First-principles data

[r2SCAN+U] magnesium chromite (#227), temperature: 600: r2SCAN+U BTE 4ph share of heat-carrying phonon scattering at T = 600 K = 6.8 %, phonon mean free path at 50% cumulative lattice thermal conductivity at 600 K (BTE, r2SCAN+U) = 87.7 nm